## CuIrBa₂O₆ (I4/m), under biaxial strain of +3% in the (100) plane, other dimensions fixed
DFT (PBEsol) results
average nearest-neighbour interatomic distance: 2.121 angstrom
shortest bond length from Ba to its first coordination sphere: 2.761 angstrom
maximum distance from Ba to its first-shell neighbors: 3.166 angstrom

## Mn₈C (Fm3̄m)
MACE-MPA-0 (machine-learned potential) results
volume per atom: 10.8 Å³ per atom

## ordered Hg₀.₂₅Zn₀.₇₅Se (P4̄m2)
BLYP results
remark: without LO-TO splitting
top zone-centre optical mode: 232 1/cm

## Rb2AuCuTe2 (C2/m)
PET-OMat-S+D3(BJ) (machine-learned potential) results
formation energy per atom: -0.54 eV atom⁻¹

## CBrAs (R3m), under biaxial strain of -1.5% in the (0001) plane, other dimensions fixed
HSE06+D3 results
computed direct band gap: 4.076 eV
reciprocal of the direction-averaged inverse hole effective mass: 1.258 m_e

## In₄CuNi₂ (R3̄m)
DFT (PBEsol) results
second-order elastic constant C33: 108.0 GPa
second-order elastic constant C44: 37.56 GPa
ν (Hill average): 0.376
longitudinal wave velocity of the polycrystalline aggregate: 3.860 km s⁻¹
shear sound speed (polycrystalline): 1.721 km s⁻¹
elastic-constant Debye temperature TD: 218.8 K

## Ni₃Fe₄Pt (C2)
PBEsol+DMFT results
largest persistent d-electron local moment in the paramagnet: 2.212 μB
maximum equal-time d-shell moment: 2.582 μB

## Sn₂Cu₄Ni₅Sb (P3m1)
MACE-MPA-0 (machine-learned potential) results
second-order elastic constant C11: 202.5 GPa
second-order elastic constant C12: 116.6 GPa
second-order elastic constant C13: 83.91 GPa
second-order elastic constant C33: 233.1 GPa
second-order elastic constant C44: 11.23 GPa

## Au₄Rh (Immm)
SevenNet-l3i5 (machine-learned potential) results
formation energy per atom: 0.09 eV atom⁻¹

## C5H10F6N2O4S2 (P21/c)
rVV10 results
unit-cell parameter a: 7.437 angstrom
unit cell dimension b: 14.16 angstrom
c lattice constant: 12.32 angstrom
crystallographic density Dx: 1.817 g/cc
average nearest-neighbour interatomic distance: 1.254 angstrom
conventional unit-cell parameter β: 106.7 °

## LiNaB₂C₂ (P6̄m2), +2% uniaxial strain parallel to [0001]
DFT (PBEsol) results
electron effective mass m*: 1.07 m_e

## In₂Cu₃ (Cmce)
DFT (r2SCAN) results
volume per atom: 16.2 Å³ per atom